According to HSE06, ordered Ga$_{0.8}$Al$_{0.2}$P (I$\bar{4}$, No. 82) has a calculated density of 3.744 g/cm³, a ⟨d$_{NN}$⟩ of 2.367 Å, a lattice constant a of 8.645 Å, a c-axis lattice parameter of 5.468 Å and a P-site bond length averaged over the 4 nearest neighbours of 2.368 Å. According to r2SCAN, Au$_2$MgMnN$_2$Pd$_4$ (I4/mmm, No. 139) (remark: not the ground state) has a calculated density of 11.04 g/cm³, a ⟨d$_{NN}$⟩ of 2.193 Å, a lattice constant a of 5.914 Å, a c-axis lattice parameter of 7.974 Å and a Pd-site bond length averaged over the 2 nearest neighbours of 2.093 Å. According to r2SCAN, ordered Cs$_{0.5}$Rb$_{0.5}$CaSb (P4mm, No. 99) has a calculated density of 3.516 g/cm³, a ⟨d$_{NN}$⟩ of 3.405 Å, a lattice constant a of 5.432 Å, a c-axis lattice parameter of 8.677 Å and a Sb-site bond length averaged over the 4 nearest neighbours of 3.176 Å. At the PBEsol level, ordered Mg$_{0.2}$Zn$_{0.4}$Cd$_{0.4}$Te (P1, No. 1) shows a calculated density of 5.391 g/cm³, a ⟨d$_{NN}$⟩ of 2.682 Å, a lattice constant a of 6.316 Å, a lattice parameter b of 7.700 Å, a c-axis lattice parameter of 7.741 Å and an average nearest-neighbor distance around Zn (CN = 4) of 2.636 Å. At the r2SCAN+D3(BJ) level, H2SO4 (C2/c) shows a calculated density of 2.205 g/cm³, a ⟨d$_{NN}$⟩ of 1.181 Å, a β (conventional cell) of 111.8 degrees and a maximum first-shell O–neighbour separation r$_{max}$ of 1.430 Å. At the r2SCAN level, ordered CuIn$_{0.5}$Ga$_{0.5}$SeS (Fmm2, No. 42) shows a calculated density of 5.171 g/cm³, a ⟨d$_{NN}$⟩ of 2.353 Å, a lattice constant a of 7.823 Å, a lattice parameter b of 7.907 Å, a c-axis lattice parameter of 11.08 Å and an average nearest-neighbor distance around S (CN = 4) of 2.353 Å. At the r2SCAN level, Ga4P3As (Pmm2) shows a calculated density of 4.449 g/cm³, a ⟨d$_{NN}$⟩ of 2.371 Å, a lattice constant a of 3.892 Å, a lattice parameter b of 7.789 Å, a c-axis lattice parameter of 5.499 Å and a Ga-site bond length averaged over the 4 nearest neighbours of 2.384 Å. At the r2SCAN level, CrMo$_4$N$_4$Ta$_2$W (I4mm, No. 107) shows a calculated density of 11.94 g/cm³, a ⟨d$_{NN}$⟩ of 2.152 Å, a lattice constant a of 4.311 Å, a c-axis lattice parameter of 15.53 Å, an average nearest-neighbor distance around Cr (CN = 5) of 2.155 Å and an average nearest-neighbor distance around W (CN = 5) of 2.205 Å. According to r2SCAN, MoTi (I4/mmm, No. 139) has a calculated density of 7.491 g/cm³, a ⟨d$_{NN}$⟩ of 2.709 Å, a lattice constant a of 4.473 Å, a c-axis lattice parameter of 12.75 Å and a Mo-site bond length averaged over the 8 nearest neighbours of 2.724 Å. At the r2SCAN level, Al$_2$RhRu$_2$Ta (P4mm, No. 99) shows a calculated density of 10.49 g/cm³, a ⟨d$_{NN}$⟩ of 2.614 Å, a lattice constant a of 3.085 Å, a c-axis lattice parameter of 8.982 Å and a Ta-site bond length averaged over the 14 nearest neighbours of 2.849 Å. According to PBEsol, Cd$_5$PbSTe$_5$ (R3, No. 146) has a calculated density of 5.931 g/cm³, a ⟨d$_{NN}$⟩ of 2.713 Å, a lattice constant a of 8.040 Å, a c-axis lattice parameter of 21.60 Å, an average nearest-neighbor distance around S (CN = 4) of 2.567 Å and an average nearest-neighbor distance around Te (CN = 4) of 2.876 Å. According to r2SCAN, Ca3ZnAg2 (P4/mmm) has a calculated density of 4.468 g/cm³, a ⟨d$_{NN}$⟩ of 3.176 Å, a lattice constant a of 3.652 Å, a c-axis lattice parameter of 11.18 Å and a Zn-site bond length averaged over the 8 nearest neighbours of 3.163 Å.